Computed values

We ran r2SCAN on an O atom (bonded to 3 In and 1 Ga; 3.91 Å from the defect) at an O vacancy (charge +2; the missing O was bonded to 2 In and 1 Ga; nearest metals Ga at 2.1 Å, In at 2.4 Å, In at 2.4 Å, Zn at 2.9 Å and In at 3.5 Å) in amorphous 10:1:1 indium-gallium-zinc oxide (remark: such values missed their lab check; a learned potential made the glass) and found that its C_Q (e²qQ/h) of ¹⁷O is -2.23 MHz and its asymmetry parameter η of the electric field gradient tensor is 0.83.
We ran r²SCAN+rVV10 on a C atom (bonded to 3 H and C; C-C 1.52 Å) of intact adsorbed SiH3(NiPr2) on clean (10$\bar{1}$0)-oriented AlN surface (adsorbate coverage of 1.08 per nm²) (remark: at best metastable, as a reacted form is lower) and found that its bond length d(C-H) is 1.09 Å and its vertical offset Δz from the highest non-H atom of the pre-adsorption surface is 2.9 Å.
We ran PBEsol ΔSCF on r²SCAN+rVV10 geometries on an S atom (in SH; bonded to H, and to Ga of the surface; accepting an H bond from O) of the adsorbed product of the step OH* + H2S → SH* + H2O on hydroxylated β-Ga$_2$O$_3$(010) (5.8 terminal OH/nm², 5.8 bridging OH/nm²) (adsorbate coverage of 0.73 per nm²) (remark: its lab check passed, but had no case like this; the product may have lower forms) and found that its S 2p3/2 BE (vs. E$_{vac}$ of the adsorbate-free surface, one-point calibration to experiment) is 167.25 eV.
We ran r2SCAN on an ordered alloy with Sn substituting for 1 of 16 Ge atoms in Ge [Fd$\bar{3}$m, cubic] (Ge$_{15}$Sn (F$\bar{4}$3m), uncharged cell, pure shear stress on (111) along [11$\bar{2}$], other stresses zero) and found that its E$_{strain}$ at shear strain γ = 21% is 107.4 meV/atom, its E$_{strain}$ at shear strain γ = 24.5% is 136.9 meV/atom, its E$_{strain}$ at shear strain γ = 28% is 167.0 meV/atom, its E$_{strain}$ at shear strain γ = 31.5% is 196.8 meV/atom, its E$_{strain}$ at shear strain γ = 35% is 227.2 meV/atom and its E$_{strain}$ at shear strain γ = 38.5% is 256.3 meV/atom.
We ran rev-vdW-DF2 on Ag diffusion along the coincidence interface of Cu(111) with two sheets of graphene (matched at 12:13 surface cells, rotated by 16.1°, graphene strained by -1.5% and -1.5%) (remark: the same calculation in r2SCAN missed its lab check; an idealized interface) and found that its substitutional Ag energy relative to the most stable Ag site there is 0.00 eV, its energy of the Ag–vacancy complex on Cu sites above the most stable Ag configuration there is 0.71 eV and its Ag interstitial(cy) energy relative to the Ag ground-state configuration there is 0.84 eV.
We ran LDA on N,F-codoped polar orthorhombic Hf$_{0.5}$Zr$_{0.5}$O$_2$ (Pca2_1) with N on 3.12% and F on 3.12% of the anion sites (mechanically free, single Hf$_{16}$Zr$_{16}$O$_{60}$N$_2$F$_2$ SQS, monodomain, long axis as 1, polarization as 3, sign of P taken from the fluorite reference) (remark: not checked against measurements) and found that its e$_{33}$ is -1.28 C/m², its e$_{31}$ is -1.13 C/m², its e$_{32}$ is -1.38 C/m², its e$_{15}$ is -0.17 C/m² and its e$_{24}$ is 0.68 C/m².
We ran RPBE//rev-vdW-DF2 on the reaction Cu(vtms)* → Cu* + vtms* on Al/Cu-terminated η2-CuAl(001) (axes b < c < a) (vtms: vinyltrimethylsilane, SiC5H12) (remark: DFT didn't follow the whole path) and found that its activation barrier relative to the adsorbed reactant is 0.52 eV.
We ran PBEsol on the band of the Ge-Si stretch of SiH2 bonded to Cl and Ge (one mode per cell) at the reacting site after the step SiH3Cl(g) → SiH2Cl* + H* (at neighbouring atoms of two dimers in one row (bare Si and bare Ge)) on bare Si(001) slab with the (2×1) reconstruction (A$_{cell}$ = 2.4 nm²) (remark: not checked against measurements; the product may have lower forms) and found that its IR intensity per cell from the dynamic dipole normal to the surface is 0.2 km/mol.